non-crystalline Al2O3 with 7.2 surface OH groups per square nanometer, inhibitor layer of butyl(dimethylamino)dimethylsilane (bound by SiMe2(nBu)(NMe2) + H* → SiC6H15* + C2H7N), in-plane cell area 1.11 nm² | ωB97M-V//r2SCAN+rVV10 (remark: r2SCAN+rVV10 missed its lab check on layers' densities and losses; one patch of a glass that a learned potential made; the slab has a lower form) | reaction energy per added molecule (from 0 to 0.9 per nm²): -1.41 eV | reaction energy per added molecule (from 0.9 to 1.8 per nm²): -1.35 eV | reaction energy per added molecule (from 1.8 to 2.7 per nm²): -1.09 eV | reaction energy per added molecule (from 2.7 to 3.6 per nm²): -0.40 eV
alpha-quartz SiO2 in P3221, As on O's site, charge +1, atom: Si with 3 O at 1.60 to 1.62 Å and 1 As at 2.34 Å, 2.3 Å from the defect | r2SCAN ΔSCF (remark: such values missed their lab check; the ground state's spin is unsure; the frozen core may make Si's shifts 10 to 20% too large) | core-level Si 2p binding-energy shift (relative to the perfect crystal): 0.35 eV | initial-state part of the Si 2p shift (relative to the perfect crystal): 1.01 eV | final-state (screening) part of the Si 2p shift (relative to the perfect crystal): -0.66 eV
F_N at the 180° (10-10) domain wall in wurtzite GaN, zigzag inversion domain boundary (IDB*), charge state q = +2, one defect per 99 Å² of wall, planar wall motion | r2SCAN on r2SCAN+rVV10 geometries (remark: not checked against measurements; uncorrected for its images' field, which can attract the wall) | barrier for the wall to step through the defect (easier direction): 2.812 eV | barrier for the wall to step through the defect (harder direction): 3.398 eV | highest overall climb for the wall to pass the defect (easier direction): 3.786 eV | highest overall climb for the wall to pass the defect (harder direction): 3.833 eV
dicobalt hexacarbonyl tert-butylacetylene adsorbed on amorphous InGaZnO4 with 6.9 OH per nm², coverage 0.43 per nm², intact | ωB97M-V//r2SCAN+rVV10 (remark: not checked against measurements; one small patch, and a learned potential made the glass; the surface is metastable, as it has a lower form) | adsorption energy (negative if bound): -1.02 eV
Ta guest atoms at the symmetric (10-13)[1-210] tilt boundary of hcp Ru, taking the place of ruthenium atoms, 1.5 solute atoms per square nanometre | LAK + Landauer transport (remark: the same calculation in r2SCAN missed its lab check on pure metals' clean boundaries; may not be converged) | specific resistance added to the clean boundary's: 0.069 fΩ m² | specific resistance: 0.387 fΩ m² | mean electron reflection probability: 40.7 % | Landauer conductance per area: 1.051 ×10¹⁵ S/m²
Si(111), with one CH3 on each top Si atom, recoil ejection of CH3 from the surface, kick along the outward normal to the group CH3 as a whole, which has 1 C-Si bond to the surface and whose C lies 0.40 Å below the highest atom, 1.15 nm² cell at 0 K | r2SCAN+rVV10 on r2SCAN geometries (remark: the same calculation in r2SCAN missed its lab check on differences between elements' cohesive energies) | frozen-atom removal energy (to take neutral CH3 far away with every atom frozen): 3.60 eV
clean (111) surface of platinum, one impact of a neutral 6.8 eV Xe atom, target at 0 K, bombarded at 30° to the normal, line of incidence 1.38 and 1.69 Å from two Pt atoms in the top surface plane, depth zero at the highest host atom, negative on the vacuum side | r2SCAN molecular dynamics (remark: one trajectory, not a mean) | depth of the projectile (at 1.3 fs): -4.41 Å | depth of the projectile (at 24 fs): -3.78 Å | depth of the projectile (at 44.4 fs): -3.21 Å | depth of the projectile (at 65 fs): -2.65 Å | depth of the projectile (at 86.4 fs): -2.10 Å | depth of the projectile (at 112.7 fs): -1.66 Å
hydroxylated (-111) surface of monoclinic HfO2, bearing 2.3 terminal and 2.3 bridging OH groups per square nanometre, reaction O-H* + SiMe2(NMe2)2 → O-SiMe2(NMe2)* + HNMe2 (first ligand exchange), in-plane supercell area 1.31 nm² | rev-vdW-DF2//r2SCAN+rVV10 (remark: not checked against measurements; other bonds change too) | reaction energy (from the separated reactants to the separated products): -1.12 eV | reaction energy (from the separated reactants to the adsorbed products, before desorption): -1.40 eV | desorption energy of the gaseous product: 0.28 eV
bare Cu(111), O atom (bonded to C and Si, and to Cu of the surface; one of 2 alike) of intact adsorbed Si(nPr)(OMe)3, coverage 0.67 per nm² | RPBE ΔSCF on r2SCAN+rVV10 geometries (remark: its lab check passed, but had no case like this) | core-level O 1s binding energy (from the Fermi level, calibrated to one measured line): 532.75 eV
zinc-blende SiGe in F-43m, vacancy of Si, an ordered alloy, net spin 2 μB at charge 0 and 3 μB at charge -1, in a metastable form at charge 0 | DFT (r2SCAN) (remark: the spin is unsure; this method missed its lab check) | transition level above valence band (0/-1): 0.22 eV | transition level below conduction band (0/-1): 0.55 eV
surface dissociation step SiF4* + * → SiF3* + F* on Co/Si-terminated CoSi(100) | rev-vdW-DF2 (remark: not checked against measurements) | reaction energy (each species adsorbed separately): -0.64 eV
amorphous phase of Zr2Al2O7, reaction Al-O + NH3 → Al-NH2 + H-O of one molecule with one Al-O bond, for the bond that gave the lowest TS in the search | rev-vdW-DF2 on r2SCAN+rVV10 geometries (remark: barely checked against measurements; a learned potential made the glass; probably about 0.2 eV too low, to judge by coupled cluster on molecules; the search is unsure in glasses with a metal; the attacked bond doesn't fully break) | activation barrier (from the molecule's lowest state beside the bond): 1.28 eV
the reaction Al(C2H5)3Cl* + ScCp2* → Sc(C2H5)Cp2* + Al(C2H5)2Cl* on Al/Sc-terminated Al3Sc(111) | harmonic transition-state theory on optB88-vdW//rev-vdW-DF2 (remark: the same calculation in rev-vdW-DF2 missed its lab check on barriers; close to its periodic image, so may depend on the cell's size; only an estimate, as no saddle converged) | log10 of the forward rate constant in s⁻¹ (200 °C, per site at unit coverages): 3.4 | log10 of the forward rate constant in s⁻¹ (300 °C, per site at unit coverages): 4.6 | log10 of the forward rate constant in s⁻¹ (400 °C, per site at unit coverages): 5.4 | log10 of the backward rate constant in s⁻¹ (300 °C, per site at unit coverages): 3.7
AlN(0001) slab in which three of every four top aluminum atoms carry NH2 and the fourth carries NH3, reaction N-H* + Ru(EtCp)(dmpd) → N-Ru(dmpd)* + EtCpH (Ru(EtCp)(dmpd) = (2,4-dimethylpentadienyl)(ethylcyclopentadienyl)ruthenium), in-plane cell area 1.00 nm² | optB88-vdW//r2SCAN+rVV10 (remark: not checked against measurements; the polar slab has an unscreened field) | reaction energy (from the separated reactants to the adsorbed products): 1.84 eV | reaction energy (from the separated reactants to the separated products): 3.29 eV | reaction energy (from the separated reactants to the separated products, with the surface annealed): 0.44 eV | desorption energy of the gaseous product: 1.45 eV
the gas-phase dissociative ionization e⁻ + Ir(EtCp) → Ir + EtCp⁺ + 2 e⁻ | CCSD(T)//ωB97X-D3(BJ) (remark: not checked against measurements; some of this molecule's thresholds have a large triples correction; includes a large, rough spin-orbit shift; a ground state's spin is unsure) | thermochemical threshold energy at 0 K: 11.11 eV
hafnon (HfSiO4), silicon–oxygen divacancy, charge -1, spin 1/2, about C1 symmetry, nucleus: O with 2 Hf at 1.92 to 1.99 Å, 2.58 Å from the atom with the most spin | r2SCAN on HSE06 geometries (remark: this charge is never the stable one; in a test radical the isotropic part was over 25% off the all-electron value) | isotropic ¹⁷O hyperfine coupling a: -13.1 MHz | axial ¹⁷O hyperfine coupling b (A∥ = a + 2b): -5.55 MHz
clean β-Si3N4(0001) surface, B atom (in BCl2; bonded to 2 Cl, and to N of the surface) of reacted BCl3 (split into BCl2 (on N and Si) and Cl (on Si)), coverage 0.67 × 10¹⁴ cm⁻² | r2SCAN on r2SCAN+rVV10 geometries (remark: the surface is metastable, as it has a lower form; other products may be lower; less sure, as electrons probably drifted into a level that the hole pulls down) | Bader charge of B (with the core hole, counting its charge): 0.94 e | adsorbate's gain of Bader electrons with the core hole (which overstates the charge transfer): 0.94
clean Al0.5Ga0.5As (110) facet, reaction AsH3(g) → AsH2* + H* (dissociative adsorption; AsH2 goes to the Ga atom and H to the As atom) at two bonded surface atoms (bare Ga and bare As), in-plane supercell area 1.36 nm² | r2SCAN+rVV10 (remark: one random arrangement of the alloy) | zero-point correction to the activation barrier (from the adsorbed state): -0.10 eV | zero-point correction to the transition-state energy (relative to the separated reactants): -0.04 eV | zero-point correction to the adsorption energy before reaction: 0.06 eV | zero-point correction to the reaction energy (from the separated reactants to the product): 0.04 eV
ZrO2 in P42/nmc, vanadium (V, which isn't a vacancy) on Zr's site | DD-RSH-CAM | distance from the V atom to its nearest neighbour, O (charge +1): 1.72 Å | displacement of the V atom from the lattice site (charge +1): 0.00 Å | distance from the V atom to its nearest neighbour, O (charge 0): 1.81 Å | displacement of the V atom from the lattice site (charge 0): 0.03 Å | distance from the V atom to its nearest neighbour, O (charge -1): 1.98 Å | displacement of the V atom from the lattice site (charge -1): 0.02 Å
the gas-phase reaction MoCl4 + H2 → MoHCl3 + HCl | transition-state theory on CCSD(T)//PBE0-D3(BJ) (remark: not checked against measurements; oxidative addition wasn't searched) | log10 of the rate per molecule in s⁻¹ under 100 Pa of the co-reactant (200 °C): -9.7 | log10 of the rate per molecule in s⁻¹ under 100 Pa of the co-reactant (300 °C): -7.1 | log10 of the rate per molecule in s⁻¹ under 100 Pa of the co-reactant (400 °C): -5.3
dissociative electron attachment to gas-phase SiH3(OH) yielding H⁻ and SiH2(OH) | B2GP-PLYP-D3(BJ)//ωB97X-D3(BJ) (remark: not checked against measurements) | thermochemical threshold energy at 0 K: 3.34 eV
gas-phase reaction AsBr → As + Br | ωB97M-V//PBE0-D3(BJ) | bond dissociation enthalpy at 298 K: 248.1 kJ/mol | Gibbs energy of reaction at 298 K and 1 bar: 221 kJ/mol | Gibbs energy of reaction at 500 K and 1 bar: 203 kJ/mol | Gibbs energy of reaction at 700 K and 1 bar: 184 kJ/mol
gas-phase dissociative electron attachment e⁻ + Se(NEtMe)(OH) → Se(OH)⁻ + NEtMe | CCSD(T)//ωB97X-D3(BJ) (remark: not checked against measurements) | thermochemical threshold energy at 0 K: 0.54 eV
4H-SiC in P63mc, O on C's site next to a vacancy of C, 4H polytype, charge 0, on the C site with 4 Si at 1.89 Å and the C site with 4 Si at 1.88 to 1.90 Å, atom: C with 4 Si at 1.85 to 1.92 Å, 3.0 Å from the defect | r2SCAN ΔSCF (remark: such values missed their lab check) | core-level C 1s binding-energy shift (relative to the same site in the perfect crystal): 0.29 eV | core-level C 1s binding-energy shift (relative to the mean over C's sites in the perfect crystal): 0.27 eV | initial-state part of the C 1s shift (relative to the same site in the perfect crystal): 0.31 eV | final-state (screening) part of the C 1s shift (relative to the same site in the perfect crystal): -0.02 eV